First-principles data

crystal & space group & case & theory & shortest O-Cu distance [Å] \\
\hline
copper (Cu) & Fm-3m, no. 225 & pair of substitutional aluminum (replacing copper) and interstitial oxygen atoms, 108-site supercell, 3.24 Å apart, sharing 3 host neighbours, O beside 6 Cu & r²SCAN & 1.95 \\